First-principles data

At the DFT-r2SCAN level, NaMnSn2F11 (C2/m) shows a net magnetic moment of 0.33 μB/atom.

According to DFT-PBE, CrMn3Ge4 (R3) has a net magnetic moment of 0.88 μB/atom.

According to DFT-PBE, MnIr6Zn5C3 (Pmma) has a net magnetic moment of 0.00 μB/atom.

According to DFT-PBE, Hf2VTiO8 (Pmm2) has a net magnetic moment of 0.08 μB/atom.